Calculated properties

When the hydrogen vacancy in Cs3B6H12Se4Br (space group P63mc) (site 6c at 0.43 0.57 0.8) is calculated with r2SCAN with HSE06 band edges, the zero phonon line (electron capture at charge +1) is 3.49 eV, the relaxation energy (electron capture at charge +1) is 1.08 eV, the mean phonon energy (electron capture at charge +1) is 55 meV, the classical barrier to nonradiative capture (electron capture at charge +1) is 1.35 eV, the emission peak if radiative (electron capture at charge +1) is 2.41 eV and the emission width at 300 K (electron capture at charge +1) is 0.65 eV. We ran r2SCAN with HSE06 band edges on Zr on Y's site in Ba3Y2O6 (space group I4/mmm) and found that its zero phonon line (hole capture at charge 0) is 3.48 eV, its relaxation energy (hole capture at charge 0) is 0.80 eV, its mean phonon energy (hole capture at charge 0) is 54 meV, its classical barrier to nonradiative capture (hole capture at charge 0) is 2.25 eV, its emission peak if radiative (hole capture at charge 0) is 2.68 eV and its emission width at 300 K (hole capture at charge 0) is 0.55 eV.